{"formula": "intermediate in the aqueous cleavage of the Si-N bond of Si(CH3)3-NHSiH3 (a cluster model of SiCN) by OH⁻ with N(CH3)4⁺", "case": "3 further explicit waters, etchant at 1 mol/L, its parts already together, associative path; at this point: adduct", "xc": "ωB97M-V/SMD//B3LYP-D4", "Wiberg bond index (WBI) for the Si-N bond to the departing group": 0.54, "intrinsic atomic orbital partial charge on the central silicon atom [e]": 1.46, "IAO-derived partial atomic charge on the N being displaced [e]": -1.15, "Wiberg bond order (WBO) of the new silicon–oxygen bond": 0.35}
{"formula": "intermediate IM1 of aqueous-phase Si–N cleavage by H3PO4 in the Si3N4 model cluster Si(NH2)2(OH)-NHSiH3", "case": "6 further explicit waters, etchant at 1 mol/L, associative path; at this point: adduct", "xc": "ωB97M-V/SMD//B3LYP-D4", "Wiberg bond index (WBI) for the Si-N bond to the departing group": 0.77, "intrinsic atomic orbital partial charge on the central silicon atom [e]": 1.76, "IAO-derived partial atomic charge on the N being displaced [e]": -1.18}
{"formula": "first transition state in the aqueous cleavage of the Si-N bond of Si(OSi(OH)3)(OH)2-NHSiH3 (a cluster model of nitride with silica on it) by H2PO4⁻", "case": "3 further explicit waters, etchant at 1 mol/L, associative path; at this point: Si-O forms", "xc": "ωB97M-V/SMD//B3LYP-D4", "Wiberg bond index (WBI) for the Si-N bond to the departing group": 0.50, "intrinsic atomic orbital partial charge on the central silicon atom [e]": 1.88, "IAO-derived partial atomic charge on the N being displaced [e]": -0.94, "Wiberg bond index (WBI) for the incipient Si–O bond": 0.15}
{"formula": "intermediate no. 3 in the aqueous H3PO4 reaction that cleaves the Si-N bond of Si(NH2)2(OH)-NHSiH3, a silicon-nitride cluster model", "case": "1 further explicit water, etchant at 1 mol/L, associative path; at this point: adduct", "xc": "ωB97M-V/SMD//B3LYP-D4", "Wiberg bond index (WBI) for the Si-N bond to the departing group": 0.46, "intrinsic atomic orbital partial charge on the central silicon atom [e]": 1.79, "IAO-derived partial atomic charge on the N being displaced [e]": -0.94}
{"formula": "second TS of Si-N bond scission by H3PO4 in aqueous solution (Si(NH2)2(OH)-NHSiH3 cluster model of silicon nitride)", "case": "no further explicit waters, etchant at 1 mol/L, associative path; at this point: H transfer", "xc": "ωB97M-V/SMD//B3LYP-D4", "remark": "the vibrations don't confirm a saddle", "Wiberg bond index (WBI) for the Si-N bond to the departing group": 0.75, "intrinsic atomic orbital partial charge on the central silicon atom [e]": 1.76, "IAO-derived partial atomic charge on the N being displaced [e]": -1.19}
{"formula": "third activated complex formed as the H2F3⁻ ion breaks the Si–N bond of Si(NHSiH3)F2-NHSiH3 (a cluster mimicking silicon nitride) in aqueous solution", "case": "3 further explicit waters, etchant at 1 mol/L, associative path; at this point: Si-F forms and H transfer", "xc": "ωB97M-V/SMD//B3LYP-D4", "Wiberg bond index (WBI) for the Si-N bond to the departing group": 0.71, "intrinsic atomic orbital partial charge on the central silicon atom [e]": 1.93, "IAO-derived partial atomic charge on the N being displaced [e]": -1.20, "Wiberg bond index (WBI) for the incipient Si–F bond": 0.12}
{"formula": "intermediate in the aqueous cleavage of the Si-N bond of Si(OH)3-NH2 (a cluster model of silicon nitride) by F⁻", "case": "6 further explicit waters, etchant at 1 mol/L, associative path; at this point: adduct", "xc": "ωB97M-V/SMD//B3LYP-D4", "Wiberg bond index (WBI) for the Si-N bond to the departing group": 0.40, "intrinsic atomic orbital partial charge on the central silicon atom [e]": 1.85, "IAO-derived partial atomic charge on the N being displaced [e]": -0.77, "Wiberg bond order (WBO) of the new silicon–fluorine bond": 0.46}
{"formula": "second intermediate in the aqueous cleavage of the Si-N bond of SiF2-NH in the ring SiF2NH(SiH2NH)3 (a cluster model of silicon nitride) by OH⁻", "case": "3 further explicit waters, etchant at 1 mol/L, associative path; at this point: adduct", "xc": "ωB97M-V/SMD//B3LYP-D4", "Wiberg bond index (WBI) for the Si-N bond to the departing group": 0.71, "intrinsic atomic orbital partial charge on the central silicon atom [e]": 1.85, "IAO-derived partial atomic charge on the N being displaced [e]": -1.19, "Wiberg bond order (WBO) of the new silicon–oxygen bond": 0.70}
{"formula": "sixth transition state in the aqueous cleavage of the Si-N bond of Si(NHSiH3)(NH2)2-NHSiH3 (a cluster model of silicon nitride) by two HF", "case": "3 further explicit waters, etchant at 1 mol/L, its parts already together, associative path; at this point: Si-N breaks", "xc": "ωB97M-V/SMD//B3LYP-D4", "Wiberg bond index (WBI) for the Si-N bond to the departing group": 0.19, "intrinsic atomic orbital partial charge on the central silicon atom [e]": 1.83, "IAO-derived partial atomic charge on the N being displaced [e]": -0.97}
{"formula": "third transition structure of aqueous HF cleaving the Si-N bond of SiF3-N(CH3)2 (SiCN cluster model) with H3O⁺ present", "case": "3 further explicit waters, etchant at 1 mol/L, its parts already together, associative path; at this point: Si-N breaks and H transfer", "xc": "ωB97M-V/SMD//B3LYP-D4", "Wiberg bond index (WBI) for the Si-N bond to the departing group": 0.12, "intrinsic atomic orbital partial charge on the central silicon atom [e]": 2.04, "IAO-derived partial atomic charge on the N being displaced [e]": -0.52}
{"formula": "second transition state in the aqueous cleavage of the Si-N bond of Si(OH)3-N(SiH3)2 (a cluster model of silicon nitride) by acetic acid", "case": "3 further explicit waters, etchant at 1 mol/L, associative path; at this point: Si-N breaks", "xc": "ωB97M-V/SMD//B3LYP-D4", "Wiberg bond index (WBI) for the Si-N bond to the departing group": 0.19, "intrinsic atomic orbital partial charge on the central silicon atom [e]": 1.89, "IAO-derived partial atomic charge on the N being displaced [e]": -1.14}
{"formula": "third intermediate in the aqueous cleavage of the Si-N bond of Si(NH2)F2-NHSiH3 (a cluster model of silicon nitride) by HO2⁻ (keeping its O-O bond)", "case": "3 further explicit waters, etchant at 1 mol/L, associative path; at this point: adduct", "xc": "ωB97M-V/SMD//B3LYP-D4", "Wiberg bond index (WBI) for the Si-N bond to the departing group": 0.61, "intrinsic atomic orbital partial charge on the central silicon atom [e]": 1.83, "IAO-derived partial atomic charge on the N being displaced [e]": -1.16}
{"formula": "Si(OH)3-N(CH3)SiH3 cluster model of SiCN at the first transition state of silicon–nitrogen bond scission by HF2⁻ in water", "case": "3 further explicit waters, etchant at 1 mol/L, associative path; at this point: Si-F forms", "xc": "ωB97M-V/SMD//B3LYP-D4", "Wiberg bond index (WBI) for the Si-N bond to the departing group": 0.49, "intrinsic atomic orbital partial charge on the central silicon atom [e]": 1.87, "IAO-derived partial atomic charge on the N being displaced [e]": -0.81, "Wiberg bond index (WBI) for the incipient Si–F bond": 0.17}
{"formula": "first transition state for NH3-assisted hydrolysis of the Si–N bond in the silicon nitride cluster model Si(NHSiH3)2(NH2)-NH2 in aqueous solution", "case": "3 further explicit waters, etchant at 1 mol/L, associative path; at this point: Si-O forms and H transfer", "xc": "ωB97M-V/SMD//B3LYP-D4", "Wiberg bond index (WBI) for the Si-N bond to the departing group": 0.64, "intrinsic atomic orbital partial charge on the central silicon atom [e]": 1.69, "IAO-derived partial atomic charge on the N being displaced [e]": -0.99, "Wiberg bond index (WBI) for the incipient Si–O bond": 0.34}
{"formula": "fourth transition state in the aqueous cleavage of the Si-N bond of Si(NH2)2(OH)-NHSiH3 (a cluster model of silicon nitride) by water", "case": "4 further explicit waters, in pure water, associative path; at this point: H transfer", "xc": "ωB97M-V/SMD//B3LYP-D4", "Wiberg bond index (WBI) for the Si-N bond to the departing group": 0.39, "intrinsic atomic orbital partial charge on the central silicon atom [e]": 1.78, "IAO-derived partial atomic charge on the N being displaced [e]": -0.94}
{"formula": "the third transition state in the aqueous cleavage of the Si-N bond of Si(NH2)2(OH)-NH2 (a cluster model of silicon nitride) by OH⁻ with N(CH3)4⁺", "case": "3 further explicit waters, etchant at 1 mol/L, its parts already together, associative path; at this point: Si-N breaks and H transfer", "xc": "ωB97M-V/SMD//B3LYP-D4", "Wiberg bond index (WBI) for the Si-N bond to the departing group": 0.29, "intrinsic atomic orbital partial charge on the central silicon atom [e]": 1.75, "IAO-derived partial atomic charge on the N being displaced [e]": -0.78}
{"formula": "third saddle point along the aqueous-phase hydrolysis of the Si-N bond of the Si(OH)3-NHSi(NH2)3 cluster (silicon nitride model)", "case": "3 further explicit waters, in pure water, associative path; at this point: Si-N breaks", "xc": "ωB97M-V/SMD//B3LYP-D4", "Wiberg bond index (WBI) for the Si-N bond to the departing group": 0.22, "intrinsic atomic orbital partial charge on the central silicon atom [e]": 1.88, "IAO-derived partial atomic charge on the N being displaced [e]": -0.98}
{"formula": "intermediate in the aqueous cleavage of the Si-N bond of Si(OH)3-NHSiH3 (a cluster model of silicon nitride) by water", "case": "2 further explicit waters, in pure water, associative path; at this point: adduct", "xc": "ωB97M-V/SMD//B3LYP-D4", "Wiberg bond index (WBI) for the Si-N bond to the departing group": 0.38, "intrinsic atomic orbital partial charge on the central silicon atom [e]": 1.86, "IAO-derived partial atomic charge on the N being displaced [e]": -0.94}
{"formula": "third intermediate in the aqueous cleavage of the Si-N bond of SiF3-N(SiH3)2 (a cluster model of silicon nitride) by water", "case": "6 further explicit waters, in pure water, associative path; at this point: adduct", "xc": "ωB97M-V/SMD//B3LYP-D4", "Wiberg bond index (WBI) for the Si-N bond to the departing group": 0.43, "intrinsic atomic orbital partial charge on the central silicon atom [e]": 1.99, "IAO-derived partial atomic charge on the N being displaced [e]": -1.11, "Wiberg bond order (WBO) of the new silicon–oxygen bond": 0.77}
{"formula": "the intermediate in the aqueous cleavage of the Si-N bond of Si(OPO(OH)2)(OH)2-NHSiH3 (a cluster model of nitride in phosphoric acid) by HO2⁻ (keeping its O-O bond)", "case": "3 further explicit waters, etchant at 1 mol/L, associative path; at this point: adduct", "xc": "ωB97M-V/SMD//B3LYP-D4", "Wiberg bond index (WBI) for the Si-N bond to the departing group": 0.44, "intrinsic atomic orbital partial charge on the central silicon atom [e]": 1.85, "IAO-derived partial atomic charge on the N being displaced [e]": -0.94}
{"formula": "the second intermediate in the aqueous cleavage of the Si-N bond of SiF3-N(CH3)SiH3 (a cluster model of SiCN) by HF", "case": "3 further explicit waters, etchant at 1 mol/L, associative path; at this point: adduct", "xc": "ωB97M-V/SMD//B3LYP-D4", "Wiberg bond index (WBI) for the Si-N bond to the departing group": 0.48, "intrinsic atomic orbital partial charge on the central silicon atom [e]": 2.04, "IAO-derived partial atomic charge on the N being displaced [e]": -0.81}
{"formula": "second saddle point on the hydrolysis pathway of the Si-N bond of Si(NH2)3-NH2, a Si3N4 cluster model, in water", "case": "no further explicit waters, etchant at 1 mol/L, associative path; at this point: Si-N breaks", "xc": "ωB97M-V/SMD//B3LYP-D4", "Wiberg bond index (WBI) for the Si-N bond to the departing group": 0.13, "intrinsic atomic orbital partial charge on the central silicon atom [e]": 1.77, "IAO-derived partial atomic charge on the N being displaced [e]": -0.83}
{"formula": "the second transition state in the aqueous cleavage of the Si-N bond of Si(NHSiH3)(NH2)2-NH2 (a cluster model of silicon nitride) by HF2⁻ with NH4⁺", "case": "3 further explicit waters, etchant at 1 mol/L, its parts already together, associative path; at this point: Si-N breaks", "xc": "ωB97M-V/SMD//B3LYP-D4", "Wiberg bond index (WBI) for the Si-N bond to the departing group": 0.13, "intrinsic atomic orbital partial charge on the central silicon atom [e]": 1.82, "IAO-derived partial atomic charge on the N being displaced [e]": -0.84}
{"formula": "fifth intermediate in the aqueous cleavage of the Si-N bond of SiF3-NHSi(OH)3 (a cluster model of silicon nitride) by water (helped by H3PO4)", "case": "3 further explicit waters, etchant at 1 mol/L, associative path; at this point: adduct", "xc": "ωB97M-V/SMD//B3LYP-D4", "Wiberg bond index (WBI) for the Si-N bond to the departing group": 0.44, "intrinsic atomic orbital partial charge on the central silicon atom [e]": 1.95, "IAO-derived partial atomic charge on the N being displaced [e]": -0.97}